First-principles data

single Pb atom adsorbed on a free-standing 1H-MoS2 monolayer containing one substitutional Re at one Mo site, relaxed adsorbed position, 81 atoms per periodic cell of the sheet by HSE06+rVV10 on r2SCAN+rVV10 geometries (remark: the spin state depends on the k-mesh) -> HOMO energy relative to the vacuum level on the atom's side -4.39 eV, lowest unoccupied level relative to vacuum on the atom side -4.02 eV
one In adatom on freestanding perfect h-BN monolayer with the in-plane lattice expanded by 2% biaxially, relaxed adsorbed position, 72 atoms per periodic cell of the sheet by HSE06+rVV10 on r2SCAN+rVV10 geometries -> HOMO energy relative to the vacuum level on the atom's side -3.12 eV, lowest unoccupied level relative to vacuum on the atom side -2.22 eV
single Hf atom on free-standing monolayer 1H-MoSe2 with a V_MoSe6 vacancy complex (one Mo and its six Se neighbours missing), relaxed adsorbed position, 74 atoms per periodic cell of the sheet by r2SCAN+rVV10 -> HOMO energy relative to the vacuum level on the atom's side -5.46 eV, lowest unoccupied level relative to vacuum on the atom side -5.22 eV
one Sc atom on suspended single-layer h-BN with a 21.8° tilt GB made of 5-7 rings, N-N bonded, adsorbed state reached from the upper face, periodic substrate layer of 96 atoms by r2SCAN+rVV10 (remark: the cell has a second, opposite boundary) -> HOMO energy relative to the vacuum level on the atom's side -3.10 eV, lowest unoccupied level relative to vacuum on the atom side -2.15 eV
Hf adatom on free-standing single-layer hexagonal BN with an SW defect, adsorbed state reached from the upper face, periodic substrate layer of 72 atoms by r2SCAN+rVV10 (remark: the atom heals the defect) -> HOMO energy relative to the vacuum level on the atom's side -3.71 eV, lowest unoccupied level relative to vacuum on the atom side -2.75 eV
one Sr atom on suspended single-layer 1H-WS2 with a pair of neighbouring V_S in the upper face, adsorbed state reached from the upper face, periodic substrate layer of 79 atoms by r2SCAN+rVV10 -> HOMO energy relative to the vacuum level on the atom's side -4.34 eV, lowest unoccupied level relative to vacuum on the atom side -3.76 eV
lone strontium adatom on suspended monolayer 1H-MoSe2 with a molybdenum monovacancy, relaxed adsorbed position, 80 atoms per periodic cell of the sheet by r2SCAN+rVV10 -> HOMO energy relative to the vacuum level on the atom's side -4.27 eV, lowest unoccupied level relative to vacuum on the atom side -3.90 eV
single Sc atom on unsupported 1H-phase WSe2 monolayer with one substitutional O at an upper-face Se site, adsorbed state reached from the upper face, periodic substrate layer of 81 atoms by HSE06+rVV10 on r2SCAN+rVV10 geometries -> HOMO energy relative to the vacuum level on the atom's side -3.90 eV, lowest unoccupied level relative to vacuum on the atom side -3.29 eV
lone indium (In) atom on free-standing pristine monolayer 1H-MoS2, lattice stretched 6% in both in-plane directions, relaxed adsorbed position, 81 atoms per periodic cell of the sheet by HSE06+rVV10 on r2SCAN+rVV10 geometries (remark: the spin state depends on the k-mesh) -> HOMO energy relative to the vacuum level on the atom's side -5.28 eV, lowest unoccupied level relative to vacuum on the atom side -4.82 eV
1T-HfSe2 monolayer, free-standing, with adjacent upper-face and lower-face Se vacancies at minimum separation and one Mg atom, relaxed adsorbed position, 46 atoms per periodic cell of the sheet by r2SCAN+rVV10 (remark: the spin state depends on the k-mesh) -> HOMO energy relative to the vacuum level on the atom's side -4.61 eV, lowest unoccupied level relative to vacuum on the atom side -4.47 eV
lone niobium atom on a free-standing one-layer GaSe membrane with one missing Se atom in the top face, adsorbed state reached from the upper face, periodic substrate layer of 63 atoms by r2SCAN+rVV10 -> HOMO energy relative to the vacuum level on the atom's side -5.31 eV, lowest unoccupied level relative to vacuum on the atom side -4.10 eV
one Y atom on free-standing monolayer 1T-HfSe2 with two Se vacancies, one in each face and as close as they can be, where it lands, in a periodic sheet of 46 atoms by HSE06+rVV10 on r2SCAN+rVV10 geometries (remark: the spin state depends on the k-mesh) -> HOMO energy relative to the vacuum level on the atom's side -4.35 eV, lowest unoccupied level relative to vacuum on the atom side -4.04 eV